DFT results

Within PBE0-D3(BJ), the gas-phase reaction [InMe2(OtBu)]2 → 2 InMe2(OtBu) (remark: not checked against measurements) is found to have a dissociation enthalpy ΔH at 298 K of 211.1 kJ/mol and a ΔS of reaction at T = 298 K and p = 1 bar of 228 J/(mol K).

Within r2SCAN-D4//PBE0-D3(BJ), the gas-phase reaction [ZnCl(OH)]2 → 2 ZnCl(OH) (remark: not checked against measurements) is found to have a dissociation enthalpy ΔH at 298 K of 168.2 kJ/mol.

Within ωB97M(2)//PBE0-D3(BJ), the gas-phase reaction [Li(NEt2)]2 → 2 Li(NEt2) (remark: not checked against measurements) is found to have a dissociation enthalpy ΔH at 298 K of 210.9 kJ/mol.

Within ωB97M(2)//PBE0-D3(BJ), the gas-phase reaction [Ga(vinyl)3]2 → 2 Ga(vinyl)3 (remark: not checked against measurements; the dimer is a loose pair) is found to have a dissociation enthalpy ΔH at 298 K of 61.7 kJ/mol.